DFT results

Sn$_{3}$Au$_{2}$Sr$_{3}$ (space group Cmcm) by DFT-r2SCAN -> elastic constant C$_{44}$ 26.0 GPa, elastic constant C$_{55}$ 36.8 GPa, elastic constant C$_{66}$ 29.4 GPa
Au$_{4}$Mg (space group I4/m) by DFT-r2SCAN -> elastic constant C$_{16}$ -9.4 GPa
YLa$_{2}$CaS$_{4}$ (space group P2/m) by DFT-r2SCAN -> elastic constant C$_{11}$ 139 GPa, elastic constant C$_{12}$ 40.6 GPa, elastic constant C$_{13}$ 62.5 GPa, elastic constant C$_{22}$ 138 GPa, elastic constant C$_{23}$ 62.7 GPa, elastic constant C$_{33}$ 121 GPa
CsIn5S8 (space group C2/m) by DFT-r2SCAN -> elastic constant C$_{11}$ 95.9 GPa, elastic constant C$_{12}$ 35.2 GPa, elastic constant C$_{13}$ 22.4 GPa, elastic constant C$_{22}$ 94.0 GPa, elastic constant C$_{23}$ 19.5 GPa, elastic constant C$_{33}$ 71.0 GPa
VFe$_{2}$S$_{4}$ (space group Cm) by DFT-r2SCAN -> elastic constant C$_{46}$ 0.6 GPa
Cd7ZnTe8 (space group F-43m) by r2SCAN+rVV10 -> elastic constant C$_{11}$ 55.1 GPa, elastic constant C$_{12}$ 37.8 GPa, elastic constant C$_{44}$ 20.5 GPa
β-PtI$_{2}$ by r2SCAN+rVV10 -> elastic constant C$_{44}$ 16.6 GPa, elastic constant C$_{55}$ 10.9 GPa, elastic constant C$_{66}$ 18.8 GPa, elastic constant C$_{15}$ -0.5 GPa, elastic constant C$_{25}$ 4.9 GPa, elastic constant C$_{35}$ -5.9 GPa
Sn$_{3}$Te$_{2}$Se (space group C2/c) by r2SCAN+rVV10 -> elastic constant C$_{46}$ 23.2 GPa